Calculated properties

freestanding (110)-oriented tetragonal ZrO2 (P42/nmc) thin film with a thickness of 2 cation layers, indexed on a 3.6 × 3.6 × 5.2 Å cell, in-plane lattice relaxed, with areas as cut, bare, held to its symmetry; r²SCAN+rVV10 (remark: not checked against measurements); energy of the crystal that it was cut from relative to the bulk monoclinic (P21/c) phase 60.9 meV per cation
isolated slab with 3 metal-atom layers built from bulk ferroelectric Pca21 Hf0.5Zr0.5O2 in the (101) orientation, polar axis c, Hf and Zr in alternate planes, bare, faces named by its polarization as cut; HSE06 on r²SCAN+rVV10 geometries (remark: not checked against measurements); energy of the crystal that it was cut from relative to the bulk monoclinic (P21/c) phase 66.5 meV per cation
isolated HfO2(111) slab of 5 cation planes built from the cubic P-43m phase, with 1 HF taken up on each face per 44 Å² cell; PBEsol on r²SCAN+rVV10 geometries (remark: not checked against measurements); energy of the crystal that it was cut from relative to the bulk monoclinic (P21/c) phase 155.8 meV per cation